Compound, Space group, Theory, Result
K₃Bi₂PuSe₆, No. 12, r2SCAN+rVV10, "electrons per atom (filled shells, K 3p) 6.0; band centre from the valence band top (filled shells, K 3p) -14.01 eV; electrons per atom (filled shells, Bi 6s) 2.0; band centre from the valence band top (filled shells, Bi 6s) -10.44 eV; electrons per atom (filled shells, Bi 6p) 2.2; electrons per atom (filled shells, Pu 6d) 2.0"
Sr2MgRhZn6, R-3m, DFT (r2SCAN), "electrons per atom (filled shells, Rh 4d) 9.0; band centre from the Fermi level (filled shells, Rh 4d) -2.57 eV; electrons per atom (filled shells, Zn 3d) 10; band centre from the Fermi level (filled shells, Zn 3d) -7.43 eV"
Li₃CeBi₂Se₆, No. 12, DFT (r2SCAN), "electrons per atom (filled shells, Ce 5d) 1.7; electrons per atom (filled shells, Ce 4f) 1.2; band centre from the valence band top (filled shells, Ce 4f) -0.24 eV; electrons per atom (filled shells, Bi 6s) 2.0; band centre from the valence band top (filled shells, Bi 6s) -10.95 eV; electrons per atom (filled shells, Bi 6p) 2.2"
C₁₆H₆S₆, No. 15, r2SCAN+rVV10, "electrons per atom (filled shells, C 2p) 3.0; electrons per atom (filled shells, H 1s) 0.6; band centre from the valence band top (filled shells, H 1s) -7.61 eV; electrons per atom (filled shells, S 3p) 3.9; band centre from the valence band top (filled shells, S 3p) -4.81 eV"
SrZn₆Ga₄, No. 187, DFT (r2SCAN), "electrons per atom (filled shells, Zn 3d) 10; band centre from the Fermi level (filled shells, Zn 3d) -7.82 eV; electrons per atom (filled shells, Ga 4s) 1.5; band centre from the Fermi level (filled shells, Ga 4s) -6.67 eV; electrons per atom (filled shells, Ga 4p) 3.2; band centre from the Fermi level (filled shells, Ga 4p) -3.38 eV"
Cs₂CePuSe₄, No. 10, r2SCAN+rVV10, "electrons per atom (filled shells, Cs 5p) 6.0; band centre from the valence band top (filled shells, Cs 5p) -9.48 eV; electrons per atom (filled shells, Ce 5d) 1.7; electrons per atom (filled shells, Ce 4f) 1.2; band centre from the valence band top (filled shells, Ce 4f) -0.22 eV; electrons per atom (filled shells, Pu 6d) 2.0"
Y₂Rh₃PdGa₄, No. 115, DFT (r2SCAN), "electrons per atom (filled shells, Ga 4s) 1.1; band centre from the Fermi level (filled shells, Ga 4s) -7.07 eV; electrons per atom (filled shells, Ga 4p) 2.1; band centre from the Fermi level (filled shells, Ga 4p) -3.19 eV"
YMnGaO₅, No. 55, r2SCAN+U, "electrons per atom (filled shells, Y 4d) 1.1; band centre from the valence band top (filled shells, Y 4d) -2.68 eV; electrons per atom (filled shells, Mn 3d) 4.8; band centre from the valence band top (filled shells, Mn 3d) -3.75 eV; electrons per atom (filled shells, Ga 4s) 0.5; band centre from the valence band top (filled shells, Ga 4s) -5.48 eV"
Ti2Ag, Cmcm, DFT (r2SCAN), "electrons per atom (filled shells, Ti 3d) 2.9; band centre from the Fermi level (filled shells, Ti 3d) -1.23 eV; electrons per atom (filled shells, Ag 4d) 9.8; band centre from the Fermi level (filled shells, Ag 4d) -5.30 eV"
Ga₃Sn, No. 63, DFT (r2SCAN), "electrons per atom (filled shells, Ga 4s) 1.3; band centre from the Fermi level (filled shells, Ga 4s) -5.46 eV; electrons per atom (filled shells, Ga 4p) 1.8; band centre from the Fermi level (filled shells, Ga 4p) -4.11 eV; electrons per atom (filled shells, Sn 5s) 1.5; band centre from the Fermi level (filled shells, Sn 5s) -6.43 eV"
Ag₄ZnPd₃O₈, No. 12, DFT (r2SCAN), "electrons per atom (filled shells, O 2p) 5.0; band centre from the Fermi level (filled shells, O 2p) -5.02 eV"
La₂ZnGa₄Al₃, No. 115, DFT (r2SCAN), "electrons per atom (filled shells, Ga 4s) 1.1; band centre from the Fermi level (filled shells, Ga 4s) -7.09 eV; electrons per atom (filled shells, Ga 4p) 2.4; band centre from the Fermi level (filled shells, Ga 4p) -3.33 eV; electrons per atom (filled shells, Al 3p) 2.0; band centre from the Fermi level (filled shells, Al 3p) -3.95 eV"
Sr₂Rh₄PtB₄, No. 69, DFT (r2SCAN), "electrons per atom (filled shells, Rh 4d) 8.3; band centre from the Fermi level (filled shells, Rh 4d) -3.43 eV; electrons per atom (filled shells, Pt 5d) 8.8; band centre from the Fermi level (filled shells, Pt 5d) -4.34 eV; electrons per atom (filled shells, B 2p) 2.5; band centre from the Fermi level (filled shells, B 2p) -4.06 eV"
La₂Ir₄Sn₃Sb, No. 115, DFT (r2SCAN), "electrons per atom (filled shells, Sn 5s) 1.3; band centre from the Fermi level (filled shells, Sn 5s) -8.17 eV; electrons per atom (filled shells, Sn 5p) 2.6; band centre from the Fermi level (filled shells, Sn 5p) -3.56 eV; electrons per atom (filled shells, Sb 5s) 1.5; band centre from the Fermi level (filled shells, Sb 5s) -10.41 eV"
BaPa₂N₄, No. 227, DFT (r2SCAN), "electrons per atom (filled shells, N 2p) 3.9; band centre from the valence band top (filled shells, N 2p) -1.33 eV"
Ba2Fe2P2N, C2/m, DFT (r2SCAN), "electrons per atom (filled shells, Ba 5p) 6.0; band centre from the valence band top (filled shells, Ba 5p) -13.23 eV; electrons per atom (filled shells, Fe 3d) 6.5; band centre from the valence band top (filled shells, Fe 3d) -2.99 eV; electrons per atom (filled shells, P 3p) 4.4; band centre from the valence band top (filled shells, P 3p) -2.71 eV"
Hf₂NbTe₂, No. 139, r2SCAN+rVV10, "electrons per atom (filled shells, Te 5p) 4.3; band centre from the Fermi level (filled shells, Te 5p) -3.81 eV"
Ba₂CeS₄, No. 55, r2SCAN+rVV10, "electrons per atom (filled shells, Ba 5p) 6.0; band centre from the valence band top (filled shells, Ba 5p) -11.52 eV; electrons per atom (filled shells, Ce 5d) 2.1; electrons per atom (filled shells, Ce 4f) 1.0; band centre from the valence band top (filled shells, Ce 4f) -0.47 eV; electrons per atom (filled shells, S 3p) 5.0"
Mg2Cu3In3, P63/mcm, DFT (r2SCAN), "electrons per atom (filled shells, Cu 3d) 9.8; band centre from the Fermi level (filled shells, Cu 3d) -3.49 eV; electrons per atom (filled shells, In 5s) 1.4; band centre from the Fermi level (filled shells, In 5s) -5.53 eV; electrons per atom (filled shells, In 5p) 2.5; band centre from the Fermi level (filled shells, In 5p) -3.24 eV"
Ca₂NI, No. 194, DFT (r2SCAN), "electrons per atom (filled shells, N 2p) 4.9; band centre from the valence band top (filled shells, N 2p) -0.42 eV; electrons per atom (filled shells, I 5p) 5.7; band centre from the valence band top (filled shells, I 5p) -3.01 eV"
La₂Pd₄CuP₃, No. 115, DFT (r2SCAN), "electrons per atom (filled shells, Cu 3d) 9.8; band centre from the Fermi level (filled shells, Cu 3d) -2.77 eV; electrons per atom (filled shells, P 3p) 3.7; band centre from the Fermi level (filled shells, P 3p) -3.92 eV"
KTlWS₄, No. 11, r2SCAN+rVV10, "electrons per atom (filled shells, K 3p) 6.0; band centre from the valence band top (filled shells, K 3p) -12.72 eV; electrons per atom (filled shells, Tl 6s) 1.9; band centre from the valence band top (filled shells, Tl 6s) -3.69 eV; electrons per atom (filled shells, Tl 6p) 0.8; electrons per atom (filled shells, W 5d) 4.6"
Rb2LiSb, Cmcm, r2SCAN+rVV10, "electrons per atom (filled shells, Rb 4p) 6.0; band centre from the valence band top (filled shells, Rb 4p) -11.87 eV; electrons per atom (filled shells, Sb 5s) 1.7; band centre from the valence band top (filled shells, Sb 5s) -7.32 eV; electrons per atom (filled shells, Sb 5p) 4.8; band centre from the valence band top (filled shells, Sb 5p) -0.41 eV"
VWMo₃, No. 63, DFT (r2SCAN), "electrons per atom (filled shells, V 3d) 3.8; band centre from the Fermi level (filled shells, V 3d) -1.88 eV; electrons per atom (filled shells, W 5d) 4.9; band centre from the Fermi level (filled shells, W 5d) -2.96 eV; electrons per atom (filled shells, Mo 4d) 5.2; band centre from the Fermi level (filled shells, Mo 4d) -2.70 eV"